crystal & system & theory & remark & most stable charge state over the full E$_F$ range of the a-InGaZn$_4$O$_7$ bandgap [e] \\
\hline
oxygen vacancy (V_O) close to the interface between amorphous HfO$_2$ and amorphous InGaZn$_4$O$_7$ & 1.8 Å into the amorphous InGaZn4O7 from interface 1, at a site bonded to 1 Ga + 1 In + 2 Zn & TASK & one site in one model; shallow levels aren't counted; a lower structure may be missing & 2 \\
oxygen vacancy (V_O) close to the interface between amorphous Al$_2$O$_3$ and amorphous InGaZn$_4$O$_7$ & 1.0 Å into the amorphous InGaZn4O7 from interface 1, at a site bonded to 1 Al + 2 Ga + 1 Zn & DFT (r2SCAN) & one site in one model; shallow levels aren't counted; a lower structure may be missing & 2 \\